Calculated properties

r2SCAN+rVV10//rev-vdW-DF2 predicts that *AlH(CH₃)₂ decomposition to *AlH(CH₃) + *CH₃ over the Al-terminated (110) facet of Al₃Ta already covered by 7.2 Br adatoms per nm² (A = 1.4 nm²) (remark: the same calculation in rev-vdW-DF2 missed its lab check on clean surfaces' barriers; the layer has a lower arrangement that the search missed; the surface itself rearranges; counts from the reactant's rearranged layer; the top may be too high, as its layer is in a higher form than the reactant's; may include a further rebuilding of the surface; it binds differently on the clean surface) has an E_TS(covered) − E_TS(clean), both relative to the gas phase of 0.60 eV.
ωB97M-V/SMD//B3LYP-D4 with no outer waters gives [Sr(C₃H₂O₄)(OH)(H₂O)₅]⁻ in aqueous solution (roughly dodecahedral, singlet, ligand bound by 2 carboxyl O; ligand, in any protonation state: malonate) a ligand carboxyl O–Sr Wiberg bond order of 0.06, a lowest Sr–H2O bond order (Wiberg) of 0.04 and a WBI_max(Sr–OH₂) of 0.06.
r2SCAN+rVV10 on rev-vdW-DF2 geometries predicts that an ordered monolayer of the thiol C11H25NS (R-SH → RS* + ½ H2, R = 11-aminoundecyl) on bare Al(111) surface (coverage 4.84 molecules nm⁻², 1 per surface cell) (remark: not checked against measurements) has a bare-substrate work function of 4.21 eV.
r2SCAN+rVV10 predicts that a free-standing fluorite (Fm-3m) CeO₂(110) slab with 8 cation layers (with 1 × (3 O → 2 N) substitution on each surface per 42 Å² cell) (remark: not checked against measurements) has a surface energy σ (mean of both faces, relative to the crystal and free NH3 and H2O at 0 K) of 3.51 J/m2, an energy relative to the bulk cubic (fluorite, Fm-3m) phase and free NH3 and H2O at 0 K of 1139.7 meV per cation, a net energy cost per swap of 3 O in the bare film for 2 N, supplied by NH₃ with loss of H₂O (negative if downhill) of 5.388 eV, a magnitude of the vacuum-level offset between the two faces of 0.00 eV and an ionization energy shift with respect to the bare film (referenced to the bulk band edge, average of both faces) of -0.68 eV.
r2SCAN on HSE06 geometries predicts that a pair made of O on the P site and O on the P site in zinc-blende indium phosphide (F-43m) (charge +1, spin 1/2, about Cs symmetry, nucleus: P with 4 In at 2.56 to 2.63 Å, 4.46 Å from the atom with the most spin, mean of 2 alike) (remark: this charge is never the stable one; the isotropic part lacks core polarization) has an isotropic ³¹P hyperfine coupling constant of 38.1 MHz and a dipolar ³¹P hyperfine coupling T (A∥ = A_iso + 2T) of 5.82 MHz.
r2SCAN-D4//ωB97X-D3(BJ) predicts that gaseous Mg(EtCp)(OH) (name: (ethylcyclopentadienyl)(hydroxo)magnesium) (remark: not checked against measurements) has a vertical ionization energy of 8.22 eV and an IE_ad of 7.97 eV.
optB88-vdW//rev-vdW-DF2 predicts that the reaction Mo(N(CH3)2)2N* → Mo(N(CH3)2)2* + N* on Mo/N-terminated β-Mo2N(001) (remark: this method puts whole depositions too far uphill) has a reaction energy with each species adsorbed separately of 0.21 eV.
r2SCAN-D4//ωB97X-D3(BJ) gives the reactant complex of the gas-phase abstraction Sc(MeCp)3 + CH3 → Sc(cyclo[C(CH2)CHCHCHCH])(MeCp)2 + CH4 (doublet state) (remark: not checked against measurements) a ΔH(298 K) relative to separated reactants of -10.0 kJ mol⁻¹.
r2SCAN with a full core hole gives an O atom (neighbours Ga at 1.88 Å (which has 4 O), Zn at 2.01 Å (4 O), Zn at 2.02 Å (4 O), Zn at 2.14 Å (4 O)) in amorphous InGaZnO4 of low density (5.24 g/cm³) (defect-free, quenched sample 8, 1 eV broadening, energy scale calibrated to ZnO's measured peak) (remark: such values missed their lab check; a learned potential made the glass) a rising-edge energy at 0.25 Mb in the O K-edge absorption spectrum of 532.58 eV, a center of gravity of the O K-edge absorption from 528 to 548 eV of 538.42 eV, an energy of the 1st of 3 peaks in the oxygen K-edge X-ray absorption spectrum of 534.7 eV, an energy of the 2nd of 3 peaks in the O K-edge XANES of 536.0 eV and an energy position of peak 3 of 3 in the O K-edge absorption spectrum of 545.1 eV.
LAK on r2SCAN+rVV10 geometries predicts that P3̅m1 HfS₂ with Nb at 3.1×10²⁰ cm⁻³ on 2.08% of Hf sites (bulk layered crystal, periodic array of neutral dopants, at the undoped r2SCAN+rVV10 lattice, site symmetry 2/m, no spin-orbit coupling) (remark: not checked against measurements; another form is close in energy, and other methods may prefer it) has a calculated average energy of the lowest in-gap majority-spin Nb d state, referenced to the valence band maximum of 0.76 eV, a calculated bottom of the lowest majority-spin Nb d level in the gap (above the valence band edge) of 0.68 eV, a calculated top of the lowest majority-spin Nb d level in the gap above the valence band edge of 0.80 eV, an occupancy of the lowest-energy majority-spin Nb d level within the gap of 100 % and a share on Nb of the lowest majority-spin Nb d level in the gap of 62 %.
ωB97M-V/SMD//B3LYP-D4 predicts that Si-Si bond cleavage in SiH(SiH₃)₂-SiH₃ (a cluster model of silicon) by OH⁻ in aqueous solution (3 additional explicit H₂O, etchant at 1 mol L⁻¹, associative reaction path) (remark: this method missed its lab check) has a largest free energy barrier at 25 °C measured from the reactants or any preceding minimum of 56.9 kJ mol⁻¹, a base-10 logarithm of the per-bond Eyring rate in s⁻¹ at 25 °C and an etchant concentration of 1 mol L⁻¹ of 2.8 and a log_10 of the second-order transition-state theory rate constant per bond in M⁻¹ s⁻¹ (25 °C, dilute limit) of 2.8.
r2SCAN+rVV10 gives the reaction Si-O + CH3OH → Si-OCH3 + H-O of one molecule with one Si-O bond in organosilicate glass (SiCOH) with one methyl group to each Si (modelled as Si22C22O33H66) (at one 1.63 Å bond picked as typical, with the attacked Si bonded to 3 O and 1 C, and the leaving O to 2 Si at an angle of 148° to the bond) (remark: this method missed its lab check on reaction energies; the glass is a bond-switching model) a reaction energy ΔE referenced to the isolated molecule and the bare glass, negative if favorable of 0.10 eV.
ωB97M-V/SMD//B3LYP-D4 with 12 explicit outer waters predicts that ligand substitution in water ([Co(C₂O₄)(H₂O)₄]⁺ + C₂O₄²⁻ ⇄ [Co(C₂O₄)₂(H₂O)₂]⁻ + 2 H₂O) (ligand, in any protonation state: oxalate) (remark: this method missed its lab check; the method's mean absolute error on like measurements is 2.5 log units) has a log stability constant (log₁₀ K) at 25 °C of 11.6 and a standard Gibbs free energy of reaction at 25 °C of -66.0 kJ mol⁻¹.
PW6B95-D3(BJ)//ωB97X-D3(BJ) gives the gas-phase reaction WBr₃F₂ + HF → WBr₂F₃ + HBr (remark: the same calculation in ωB97M-V missed its lab check on transition metals' reaction enthalpies; strong spin-orbit coupling is left out) an enthalpy change of the reaction at 298 K of 2.5 kJ mol⁻¹.
HSE06 hybrid DFT gives a pair made of Sc on the Si site and P on the C site in 4H-silicon carbide (P6₃mc) (4H polytype, charge +1, spin 1/2, on the quasi-cubic site of C and the quasi-cubic site of Si, about Cs symmetry, nucleus: C with 3 Si at 1.83 to 1.85 Å and 1 Sc at 2.07 Å, 3.68 Å from the atom with the most spin, mean of 2 alike) (remark: rough, as it's sensitive to the k-mesh) a ¹³C hyperfine A-tensor eigenvalue closest to zero of -0.13 MHz, a ¹³C hyperfine principal value A_2 (intermediate in magnitude) of -0.53 MHz, a largest-magnitude principal value of the ¹³C hyperfine tensor of 6.04 MHz and a core spin-polarisation contribution to the ¹³C Fermi contact term of -2.03 MHz.
r2SCAN+rVV10//rev-vdW-DF2 predicts that the reaction Ir(CH2CHCH2)(CO)3(g) + 3/4 N2H4(g) → Ir(s) + 3/2 C2H4(g) + 3 CO(g) + H2(g) + 3/4 N2(g) (remark: this method missed its lab check, putting depositions too far uphill) has a reaction energy without zero-point or thermal corrections of 2.20 eV, a reaction free energy ΔG(T = 200 °C, p_i = 1 bar for each gas) of -1.28 eV, a reaction free energy ΔG(T = 300 °C, p_i = 1 bar for each gas) of -1.90 eV and a reaction free energy ΔG(T = 400 °C, p_i = 1 bar for each gas) of -2.51 eV.
r2SCAN with HSE06 band edges + a polaron self-interaction correction gives Bi on Mg's site in MgZn7Se8 (F-43m) (an ordered alloy, in the growth that favours it most, with chemical potentials relative to the elements of 0 eV for Bi and -2.23 eV for Mg) (remark: not checked against measurements) a formation energy in the 0 charge state with the Fermi level at the valence band maximum of 2.04 eV.
HISS gives a pair made of a substitutional Bi atom and a substitutional Au atom in diamond cubic silicon (total spin moment of 3 μB in the +1 charge state and 2 μB in the 0 charge state, with a metastable structure in the 0 charge state) (remark: the spin is unsure; this method missed its lab check) a transition level ε(0/+) measured from the VBM of 0.38 eV and a transition level ε(0/+) measured down from the CBM of 1.04 eV.
ωB97M-V/SMD//B3LYP-D4 predicts that the aqueous cleavage of the Si-O bond of SiF3-OSi(OSiH3)3 (a cluster model of SiO2) by water (helped by H3PO4) (3 further explicit waters, etchant at 1 mol/L, an alternative to the lowest path found, associative path) (remark: this method missed its lab check; rough, as a constrained structure stands in for a saddle) has a largest free energy barrier at 25 °C measured from the reactants or any preceding minimum of 44.1 kJ mol⁻¹.
RPBE//rev-vdW-DF2 predicts that Al(CH3CH(CH2)CH3)2F adsorbed on Al-terminated D023-ZrAl3(110) (remark: the same calculation in rev-vdW-DF2 missed its lab check; some starts fell apart, so it may be short-lived) has an adsorption energy E_ads (negative = bound) of -0.41 eV and an E_f (vs. Al(s), CH₄(g), HF(g), H₂(g)) of 4.62 eV.
r2SCAN + Landauer transport predicts that Co-for-Si substitution at the (011) twin boundary of MnP-structure NiSi (solute coverage 1.51 atoms/nm²) (remark: this method missed its lab check on pure metals' clean boundaries; the solute hardly binds there; the solute's site lies off the boundary plane; what a magnetic solute adds depends strongly on the functional; may not be converged) has an additional specific resistance due to the solute of 0.63 fΩ m², an AR of 2.47 fΩ m², a mean electron reflectivity of 58.1 % and a Landauer conductance per unit cross-sectional area of 0.2356 ×10¹⁵ S/m².
LAK on r2SCAN geometries predicts that BAs (F-43m) with Ge on 6.25% of the As sites (2.3×10²¹ cm⁻³) (periodic array of neutral dopants, at the undoped r2SCAN lattice, no spin-orbit coupling) (remark: the same calculation in HSE06 missed its lab check) has a calculated Δ(E_C − E_V) of the pristine host with the same density p of jellium-compensated holes of 0.036 eV, a m*_opt (undoped host + jellium, same hole concentration) of 0.389 mₑ and an unscreened plasma energy of the pristine host with as many holes and a uniform compensating background charge of 2.84 eV.
RPBE on r2SCAN geometries gives Ir solute in N5 Ta4 (I4/m) (chemical-potential range limited by precipitation of the pure elements or by vacancies forming spontaneously, without other compounds as competing phases) (remark: not checked against measurements) an equilibrium activation energy for diffusion by the interstitial mechanism, relative to its most stable site (Ta-rich limit) of 6.60 eV and an equilibrium activation energy for diffusion by the interstitial mechanism, relative to its most stable site (N-rich limit) of 5.18 eV.
r2SCAN+rVV10 predicts that the added Ni atom (originally bonded to 3 Ni) carrying 1 CO on Ni(111) slab with an adatom (cell area 1.30 nm²) has a Bader net atomic charge (NAC) of Ni of 0.36 e, a sum of the Bader charges of the ligands of -0.63 e, a distance the Ni atom is displaced outwards of 0.05 Å, a minimum Ni-surface bond length of 2.26 Å and a residual coordination number of the Ni atom to the surface of 3.